Calculated properties

According to VASP (rev-vdW-DF2), SiO₂ in the SSZ-35 (STF) framework at 1 bar and 380 K (5% Cl2 in N2, emptied to 0.02 bar) has a working capacity Δq of 0.152 mmol/g.